DFT results

Formula	System	Theory	Remark	H 1s share of the extra electron's orbital in the fragmented anion [%]	Se 4p share of the extra electron's orbital in the fragmented anion [%]	Share of the extra electron's orbital in the fragmented anion that lies outside the free atoms' occupied shells [%]	Root-mean-square radius of the extra electron's orbital in the fragmented anion [Å]
gaseous SeH(SiMe3)	name: hydrido(trimethylsilyl)selenium	ωB97M-V//ωB97X-D3(BJ)	the ion is at best metastable	47	42	9	2.1